Calculations on rhombohedral Al3 Ga1 O6 (space group No. 146) ((0001)-plane biaxial strain: +1.2%) with DFT-PBE yield a strain perpendicular to the (0001) plane of -0.624 %.
With DFT (LDA), we obtain for trigonal Al5 In1 N6 (space group No. 156) ((0001)-plane biaxial strain: -0.8%) a strain perpendicular to the (0001) plane of 0.488 %.
Calculations on rhombohedral Fe3 In1 O6 (space group No. 146) ((0001)-plane biaxial strain: -1%) with DFT-PBEsol yield a strain perpendicular to the (0001) plane of 1.027 %.
With DFT-PBEsol, we obtain for hexagonal Co1 Rh1 (space group No. 187) ((0001)-plane biaxial strain: +1%) a strain perpendicular to the (0001) plane of -0.577 %.